ordered InSe$_{0.75}$S$_{0.25}$ [Cm], 2D sheet, 2 layers; r2SCAN+D4 (remark: doubtful); ionization potential (IP) 5.97 eV
(11$\bar{2}$0)-oriented ordered Cd$_{0.5}$Zn$_{0.5}$Se surface [R3m], 6.2 Å film; PBE; ionization potential (IP) 5.62 eV
wurtzite GaP [P63mc], (10-10) surface, 13.4 Å film; HSE06@PBE; ionization potential (IP) 5.66 eV [measured: GaP (F-43m): ionisation energy 6.05 eV]
Y2Sc3N5 [Immm], (010) surface, 4.7 Å film; PBEsol; ionization potential (IP) 3.11 eV
ZnSnO3 [C2/m], (100) surface, 19.0 Å film; PBE+D3(BJ); ionization potential (IP) 6.10 eV
(100)-oriented GeSc$_2$Te$_4$ surface [I$\bar{4}$m2], 8.9 Å film; PBE; ionization potential (IP) 4.76 eV
ordered GaSe$_{0.25}$S$_{0.75}$, 2D sheet; PBE+D4 (remark: doubtful); ionization potential (IP) 6.04 eV
(010)-oriented Pb$_4$S$_3$SnTe$_2$ surface [I4mm], 6.2 Å film; optB88-vdW; ionization potential (IP) 3.94 eV